First-principles data

Crystal, Space group, Case, Theory, Remark, Result
SnGe, #166, -, GGA-PBE, -, cell parameter a 4.390 Å; unit cell dimension c 21.50 Å; calculated density 5.311 g/cc; average nearest-neighbor distance 2.595 Å; minimum first-shell distance around Ge 2.501 Å; maximum first-shell Ge–neighbour separation r_max 2.689 Å
ZrHf3O8, #38, -, DFT-LDA, -, computed Eg 4.29 eV
YAl3N4, Cm, -, B3LYP, -, "computed direct gap Eg,dir 4.840 eV"
MgGeZn2O4, Cm, -, MACE-MPA-0 (machine-learned potential), -, E_form -1.68 eV atom⁻¹
In2Ba3O6, #139, -, SevenNet-l3i5 (machine-learned potential), -, E_form -2.14 eV atom⁻¹
MoW, #65, +1% biaxial strain in the (001) plane, MACE-MPA-0 (machine-learned potential), -, average volume per atom 16.0 Å³ per atom
NbMoSSe3, P3m1, -, PET-OMAD-S (machine-learned potential), doubtful: it includes the strain energy of another functional's geometry, E_form -0.84 eV atom⁻¹
Al2CuRh, #99, -2% biaxial strain in the (001) plane, GGA-PBE, -, DOS near EF (about ±0.2 eV) 0.406 states/eV per atom; mean Fermi speed 4.923 10⁵ m/s; total energy per atom referenced to zero strain 7.724 meV atom⁻¹